zinc substituting for aluminum near the interface of amorphous Al2O3 on amorphous In3GaZn2O8, d = 1.3 Å from interface 1 into a-Al2O3, local coordination 4 × O by r2SCAN (remark: one site in one model; shallow levels aren't counted) => stable charge state q at E_F = E_V (amorphous In3GaZn2O8) 0.00 e, stable defect charge for the Fermi level at the bottom of the conduction band of amorphous In3GaZn2O8 -1 e